{"formula": "m-ZrO2(-111) hydroxylated with 4.5 bridging OH nm⁻²", "case": "reaction O-H* + Zr(NMe2)4 → O-Zr(NMe2)3* + HNMe2 (Zr(NMe2)4 = tetrakis(dimethylamido)zirconium) at a full inhibitor layer of bis(dimethylamino)dimethylsilane (bound by SiMe2(NMe2)2 + H* → SiC4H12N* + C2H7N; 2.3 per nm²), 1.33 nm² slab cell, gas phase at 10 Pa", "xc": "transition-state theory on rev-vdW-DF2//r2SCAN+rVV10", "remark": "not checked against measurements; from a constrained structure, not a true saddle; the reference layer relaxed to a lower form; with estimated vibrations", "log10 of the surface reaction rate constant relative to the adsorbed state, k in s⁻¹, T = 250 °C": -44.4}
{"formula": "a-SiO2 (4.1 OH/nm²)", "case": "reaction Ru(tmm)(CO)3 → Ru(tmm)(CO)2* + CO (Ru(tmm)(CO)3 = tricarbonyl(trimethylenemethane)ruthenium) at a full inhibitor layer of CF3COOH (bound by CF3COOH + OH* → C2O2F3* + H2O; 3.4 per nm²), less one molecule per cell,, 1.45 nm² slab cell, gas phase at 10 Pa", "xc": "transition-state theory on HSE06-D3(BJ)//r2SCAN+rVV10", "remark": "not checked against measurements; an unconfirmed saddle; one patch of a glass that a learned potential made; the slab has a lower form; with estimated vibrations", "log10 of the surface reaction rate constant relative to the adsorbed state, k in s⁻¹, T = 250 °C": -6.6}
{"formula": "a-Ta2O5 (4.7 OH/nm²)", "case": "reaction O-H* + MoO2Cl2 → O-MoOCl2(OH)* at a full inhibitor layer of aniline (bound by aniline + OH* → C6H6N* + H2O; 3.9 per nm²), less one molecule per cell,, 1.27 nm² slab cell, gas phase at 10 Pa", "xc": "transition-state theory on rev-vdW-DF2//r2SCAN+rVV10", "remark": "not checked against measurements; an unconfirmed saddle; one patch of a glass that a learned potential made; the slab has a lower form; with estimated vibrations", "log10 of the surface reaction rate constant relative to the adsorbed state, k in s⁻¹, T = 400 °C": 5.2}
{"formula": "a-HfO2 (6.7 OH/nm²)", "case": "reaction Hf(NMe2)4 → HfC8H24N4(H)* (in which the surface's O-H bond parts, with what it took from the surface in brackets; Hf(NMe2)4 = tetrakis(dimethylamido)hafnium) at a full inhibitor layer of pivalic acid (bound by tBuCOOH + OH* → C5H9O2* + H2O; 3.3 per nm²), less one molecule per cell,, 1.19 nm² slab cell, gas phase at 10 Pa", "xc": "transition-state theory on ωB97M-V//r2SCAN+rVV10", "remark": "not checked against measurements; an unconfirmed saddle; one patch of a glass that a learned potential made; with estimated vibrations", "log10 of the surface reaction rate constant relative to the adsorbed state, k in s⁻¹, T = 250 °C": 1.6}
{"formula": "bare Ru(0001)", "case": "reaction Hf(NEtMe)4 → Hf(NEtMe)3* + NEtMe* (Hf(NEtMe)4 = tetrakis(ethylmethylamido)hafnium) at a full inhibitor layer of aniline (bound by aniline → C6H6N* + ½ H2; 1.9 per nm²), 1.57 nm² cell, gas at 10 Pa", "xc": "transition-state theory on optB88-vdW//r2SCAN+rVV10", "remark": "not checked against measurements; with estimated vibrations", "log10 of the surface reaction rate constant relative to the adsorbed state, k in s⁻¹, T = 250 °C": -6.6}
{"formula": "Cu2O(100) surface bearing 5.6 bridging OH groups per nm², representing the native oxide of copper", "case": "reaction O-H* + Ru(EtCp)2 → O-Ru(EtCp)* + EtCpH (Ru(EtCp)2 = bis(ethylcyclopentadienyl)ruthenium), 1.43 nm² slab cell, gas phase at 10 Pa", "xc": "transition-state theory on HSE06-D3(BJ)//r2SCAN+rVV10", "remark": "r2SCAN+rVV10 missed its lab check on sticking probabilities; with estimated vibrations", "log10 of the surface reaction rate constant relative to the adsorbed state, k in s⁻¹, T = 250 °C": -9.9}
{"formula": "bare tungsten(110)", "case": "reaction [C5H4N]* + Mo(PhEt)2 → [C5H4N]Mo(PhEt)* + PhEt (Mo(PhEt)2 = bis(ethylbenzene)molybdenum) at a full inhibitor layer of pyridine (bound by pyridine → C5H4N* + ½ H2; 4.7 per nm²), 1.48 nm² slab cell, gas phase at 10 Pa", "xc": "transition-state theory on rev-vdW-DF2//r2SCAN+rVV10", "remark": "not checked against measurements; from a constrained structure, not a true saddle; with estimated vibrations", "log10 of the surface reaction rate constant relative to the adsorbed state, k in s⁻¹, T = 250 °C": -34.4}
{"formula": "a-TiO2 (4.1 OH/nm²)", "case": "reaction Ru(tmm)(CO)3 → Ru(tmm)(CO)2* + CO (Ru(tmm)(CO)3 = tricarbonyl(trimethylenemethane)ruthenium) at a full inhibitor layer of trimethoxy(propyl)silane (bound by Si(nPr)(OMe)3 + H* → SiC5H13O2* + CH4O; 2.0 per nm²), 1.46 nm² slab cell, gas phase at 10 Pa", "xc": "transition-state theory on HSE06-D3(BJ)//r2SCAN+rVV10", "remark": "not checked against measurements; one patch of a glass that a learned potential made; with estimated vibrations", "log10 of the surface reaction rate constant relative to the adsorbed state, k in s⁻¹, T = 250 °C": -5.7}
{"formula": "clean TiN(100)", "case": "reaction [C5H7O2]* + Mo(NtBu)2(NMe2)2 → NMe2* + [C5H7O2]Mo(NtBu)2(NMe2)* (Mo(NtBu)2(NMe2)2 = bis(tert-butylimido)bis(dimethylamido)molybdenum) at a full inhibitor layer of acetylacetone (enol) (bound by Hacac → C5H7O2* + ½ H2; 3.4 per nm²), 1.78 nm² slab cell, gas phase at 10 Pa", "xc": "transition-state theory on optB88-vdW//r2SCAN+rVV10", "remark": "not checked against measurements; from a constrained structure, not a true saddle; its electronic state is in doubt; with estimated vibrations", "log10 of the surface reaction rate constant relative to the adsorbed state, k in s⁻¹, T = 250 °C": -41.9}
{"formula": "amorphous Al2O3 with 7.2 F per nm²", "case": "reaction F* + MoOCl4 → MoOFCl4* (bound by one of its O in the place of that F), 1.11 nm² cell, gas at 10 Pa", "xc": "transition-state theory on optB88-vdW//r2SCAN+rVV10", "remark": "r2SCAN+rVV10 missed its lab check on sticking probabilities; includes a rearrangement of the surface; one patch of a glass that a learned potential made; the slab has a lower form; with estimated vibrations", "log10 of the surface reaction rate constant relative to the adsorbed state, k in s⁻¹, T = 250 °C": 1.7}
{"formula": "bare cobalt(0001)", "case": "reaction MoO2Cl2 → MoOCl2* + O* at a full inhibitor layer of (dimethylamino)trimethylsilane (bound by SiMe3(NMe2) → SiC5H14N* + ½ H2; 2.0 per nm²), 1.47 nm² slab cell, gas phase at 10 Pa", "xc": "transition-state theory on rev-vdW-DF2//r2SCAN+rVV10", "remark": "not checked against measurements; its electronic state is in doubt; with estimated vibrations", "log10 of the surface reaction rate constant relative to the adsorbed state, k in s⁻¹, T = 400 °C": 6.1}
{"formula": "amorphous Si3N4 with 4.3 NH2 and 4.3 NH per nm²", "case": "reaction N-[C2H6ClSi]* + Ru(EtCp)2 → N-Ru(EtCp)* + [C2H6ClSi]EtCp (Ru(EtCp)2 = bis(ethylcyclopentadienyl)ruthenium) at a full inhibitor layer of dichlorodimethylsilane (bound by SiMe2Cl2 + H* → SiC2H6Cl* + HCl; 2.6 per nm²), 1.16 nm² cell, gas at 10 Pa", "xc": "transition-state theory on ωB97M-V//r2SCAN+rVV10", "remark": "not checked against measurements; from a constrained structure, not a true saddle; its edge-sharing tetrahedra may be unusually reactive; one patch of a glass that a learned potential made; the slab has a lower form; with estimated vibrations", "log10 of the surface reaction rate constant relative to the adsorbed state, k in s⁻¹, T = 250 °C": -47.0}
{"formula": "bare copper(111)", "case": "reaction HfCp(NMe2)3 → Hf(C5H5)(NMe2)2* + NMe2* (HfCp(NMe2)3 = (cyclopentadienyl)tris(dimethylamido)hafnium) at a full inhibitor layer of methanesulfonic acid (bound by MeSO3H → CH3SO3* + ½ H2; 5.4 per nm²), less one molecule per cell,, 1.48 nm² slab cell, gas phase at 10 Pa", "xc": "transition-state theory on optB88-vdW//r2SCAN+rVV10", "remark": "not checked against measurements; an unconfirmed saddle; the inhibitors move aside, over an unknown barrier; the reference layer relaxed to a lower form; with estimated vibrations", "log10 of the surface reaction rate constant relative to the adsorbed state, k in s⁻¹, T = 250 °C": -5.5}
{"formula": "amorphous WO3 with 4.1 OH per nm² (a model of tungsten's native oxide)", "case": "reaction [C4H10O3P]* + Ru(tmm)(CO)3 → [C4H10O3P]Ru(tmm)(CO)2* + CO (Ru(tmm)(CO)3 = tricarbonyl(trimethylenemethane)ruthenium) at a full inhibitor layer of butylphosphonic acid (bound by BuPO3H2 + OH* → PC4H10O3* + H2O; 1.4 per nm²), 1.46 nm² cell, gas at 10 Pa", "xc": "transition-state theory on rev-vdW-DF2//r2SCAN+rVV10", "remark": "not checked against measurements; from a constrained structure, not a true saddle; its electronic state is in doubt; may be too low, as electrons probably enter the slab's coarsely sampled conduction band; one patch of a glass that a learned potential made; with estimated vibrations", "log10 of the surface reaction rate constant relative to the adsorbed state, k in s⁻¹, T = 250 °C": -7.1}
{"formula": "amorphous Si2N2O surface terminated with 1.7 NH2, 3.4 OH and 3.4 NH groups per nm²", "case": "reaction N-H* + B2H6 → N-B2H5* + H2, 1.18 nm² slab cell, gas phase at 10 Pa", "xc": "transition-state theory on rev-vdW-DF2//r2SCAN+rVV10", "remark": "this method missed its lab check on sticking probabilities; a lower path may exist; its edge-sharing tetrahedra may be unusually reactive; one patch of a glass that a learned potential made; other bonds change too; the slab has a lower form; with estimated vibrations", "log10 of the surface reaction rate constant relative to the adsorbed state, k in s⁻¹, T = 250 °C": 0.8}
{"formula": "AlN(0001) with 3/4 ML NH2 and 1/4 ML NH3 on the top-layer Al atoms", "case": "reaction MoO2Br2 → MoO2Br2* (in which the surface's N-H bond parts), 1.00 nm² slab cell, gas phase at 10 Pa", "xc": "transition-state theory on optB88-vdW//r2SCAN+rVV10", "remark": "r2SCAN+rVV10 missed its lab check on sticking probabilities; includes a surface proton's move; the polar slab has an unscreened field; with estimated vibrations", "log10 of the surface reaction rate constant relative to the adsorbed state, k in s⁻¹, T = 250 °C": 7.8}